First-principles data

| Compound | Symmetry | Case | Functional | Remark | Result |
|---|---|---|---|---|---|
| alpha-quartz silica | #154 | Al-vacancy pair (Al$_{\mathrm{Si}}$–V$_{\mathrm{O}}$), spin-polarized, total moment 0 μB at charge state +1 and 1 μB at charge state 0, not the lowest-energy structure but a metastable one at charge state +1 | HISS + one-dimensional multiphonon theory with HSE06 coupling | it has rearranged away from the named sites; one charge is never the lowest (negative U); the carrier changes its orbital on the way; one vibration describes it poorly; depends on where the coupling is taken; such values missed their lab check badly, and real capture can be far faster | hole trapping cross-section at 300 K, direct multiphonon mechanism, trap charge 0 before capture 2.2e-18 cm² |
| bixbyite In2O3 | Ia-3 | Ga on In's site next to a vacancy of In, on the In site with 6 O neighbours at a mean 2.19 Å and the In site with 6 O neighbours at a mean 2.19 Å, net spin 1 μB at charge 0 and 0 μB at charge -1 | DD-r2SCAN | the host also self-traps holes; such values missed their lab check | photon energy of vertical emission on hole capture at charge -1, if radiative 1.19 eV |
| rutile tin dioxide | - | Ta-vacancy pair (Ta$_{\mathrm{Sn}}$–V$_{\mathrm{Sn}}$), most favourable atomic arrangement for each defect charge | r²SCAN | not checked against measurements | V$_{rel}$ (q = -2, E$_F$ = VBM) 5.7 Å³; relaxation volume ΔV$_{rel}$ of the -2 charge state, Fermi energy at the conduction band edge -11.5 Å³ |
| the reaction CH2C* → CHC* + H* on Sc/Si-terminated ScSi(010) (axes c < a < b) | - | - | r2SCAN+rVV10//rev-vdW-DF2 | the same calculation in rev-vdW-DF2 missed its lab check | activation energy from the adsorbed reactant 0.98 eV |
| amorphous mixed oxide of indium, gallium and zinc in the atomic proportions 2:1:1 | - | In atom (bonded to 5 O and 1 H; to 5 O without the defect; 2.30 Å from the defect) at an O vacancy holding one H (charge -1; as H on metal; the missing O was bonded to 1 In, 1 Ga and 1 Zn; nearest metals Ga at 1.5 Å, In at 1.9 Å, Zn at 2.4 Å, Ga at 3.4 Å and Ga at 3.6 Å) | LAK on r2SCAN geometries | such values missed their lab check, which had only other elements; a learned potential made the glass; it may ionize in a larger cell; metals trap two of the electrons, and in HSE06 such forms are almost never as stable as charge +1 | C_Q (e²qQ/h) of ¹¹⁵In -310 MHz |
| bare β-Si3N4(0001) | - | surface N atom (bonded to 2 Si, and to W of the adsorbate; 0.3 Å below the adsorbate-free surface's top heavy atom; one of 2 alike) beside the adsorbed product of the step WF5* → WF4* + F* (earlier: WF6 dissociates at its bond to F), coverage 0.67 per nm² | HSE06 ΔSCF on r2SCAN+rVV10 geometries | its lab check passed, but had no case like this; the surface is metastable, as it has a lower form; the product may have lower forms; less sure, as electrons probably drifted into a level that the hole pulls down | binding energy E$_b$ of the nitrogen 1s level with respect to the vacuum level of the surface without adsorbates (calibrated to one measured line) 403.37 eV; E$_B$(N 1s) − E$_B$(substrate N 1s) 0.71 eV |
| wurtzite gallium nitride | #186 | In-vacancy pair (In$_{\mathrm{Ga}}$–V$_{\mathrm{N}}$), charge +2, spin 1/2, about Cs symmetry, nucleus: Ga with 4 N at 1.92 to 1.99 Å, 6.33 Å from the atom with the most spin, mean of 2 alike | DD-PBE0 on HSE06 geometries | rough, as it's sensitive to the k-mesh; the isotropic part lacks core polarization | isotropic hyperfine parameter a(⁶⁹Ga) 16.1 MHz; Ga-69 dipolar hyperfine constant A$_{dip}$ (A∥ = A$_{iso}$ + 2A_dip) 1.01 MHz |
| cubic ruthenium aluminide | #221 | randomly distributed substitutional V on Al sites, 6% of Al sites, equivalent to 2.8 per 100 total lattice sites | PBEsol | - | density of states at the Fermi level 0.76 states/(eV atom) |
| 3C-SiC (space group F-43m) doped with 1.5×10²¹ cm⁻³ Mg occupying 3.12% of the Si sites | - | periodic charge-neutral doping, pristine r2SCAN lattice constants | r²SCAN | not checked against measurements | average relative lattice constant change expected on relaxing the supercell 0.367 %; fractional lattice constant change divided by dopant number density 2.43 Å³; calculated shift in band-gap energy when only the dopants' lattice strain is included 0.007 eV |
| magnesium and hafnium co-doped Al$_{0.75}$Sc$_{0.25}$N, hexagonal BN-like polymorph with planarity enforced, 8.33% and 8.33% of cation sites respectively | - | zero stress, one Al$_{28}$Sc$_{12}$Hf$_4$Mg$_4$N$_{48}$ special quasirandom structure (SQS) | r2SCAN+rVV10 | - | Bader charge of Al (average) 2.51 e; Bader charge of Hf (average) 2.35 e; Bader charge of Sc (average) 1.89 e; Bader charge of Mg (average) 1.70 e; Bader charge of N (average) -2.27 e |
| w-aluminum nitride | - | substitutional Sb on the N site (Sb$_{\mathrm{N}}$), total magnetic moment 0 μB for q = +6 and 1 μB for q = +5 | HSE06 | one charge is never the lowest (negative U); an unsure charge correction; such values missed their lab check | Franck–Condon energy E$_{FC}$ in final charge state +6, from the ground-state geometry of initial charge state +5 1.05 eV; HR factor, q = +6, starting at the q = +5 geometry 30; accepting-mode phonon energy ħΩ for charge state +6, along the +6/+5 configuration coordinate 31 meV; Franck–Condon energy E$_{FC}$ in final charge state +5, from the ground-state geometry of initial charge state +6 1.11 eV; HR factor, q = +5, starting at the q = +6 geometry 32; accepting-mode phonon energy ħΩ for charge state +5, along the +6/+5 configuration coordinate 30 meV |
| monoclinic YAl$_3$N$_4$ | #8 | substitutional Mn on the Al site (Mn$_{\mathrm{Al}}$), chemically ordered alloy, 2a site, 4 N neighbors, mean bond length 1.95 Å | DD-RSH-CAM | - | shortest Mn–N separation, defect charge +3 1.88 angstrom; Mn off-site displacement, q = +3 0.10 angstrom; shortest Mn–N separation, defect charge +1 1.88 angstrom; Mn off-site displacement, q = +1 0.13 angstrom; shortest Mn–N separation, defect charge 0 1.90 angstrom; Mn off-site displacement, q = 0 0.08 angstrom |
| H$_2$O* + I* → HI* + OH* step on Al-terminated ZrAl$_3$(110) with the D0₂₃ structure | - | - | RPBE//rev-vdW-DF2 | - | activation barrier from reactants adsorbed at infinite separation 0.90 eV |
| boron at the coincidence-lattice interface of iridium (111) with the nitrogen-terminated (0001) face of WC-type TaN | - | 1 solute per 1.02 nm², 16:13 surface unit cell match, twist angle 13.9°, TaN strain 2.7% and 2.7% | PBEsol | the same calculation in r2SCAN missed its lab check; an idealized interface, with no sites tried inside the TaN; the fracture surfaces are metastable | change in ideal work of separation per segregant atom, Rice-Wang thermodynamic model, segregant on the TaN fracture surface (negative if embrittling) -0.59 eV |
| an adlayer of CO on Al/Cu-terminated θ-CuAl2(101) | - | 1.41 nm² cell | r2SCAN+rVV10//rev-vdW-DF2 | not checked against measurements; the surface itself rearranges | average E$_{ads}$ at 8.5 adsorbates/nm², negative for exothermic adsorption -0.92 eV; average E$_{ads}$ at 10.7 adsorbates/nm², negative for exothermic adsorption -0.86 eV; average E$_{ads}$ at 12.8 adsorbates/nm², negative for exothermic adsorption -0.78 eV |
| amorphous As2Se3 | - | one CO molecule, at one cell's lowest site, centred 3.2 Å from the nearest atom of the undisturbed glass, closest contact O to As 3.23 Å, at rest | r2SCAN+rVV10 | a learned potential made the glass | sum of the net Bader charges of the molecule's atoms -0.08 e; bond distance within the molecule 1.140 angstrom; max. atomic displ. (host atoms) 0.73 angstrom; ΔE$_{strain}$ of the amorphous host 0.04 eV |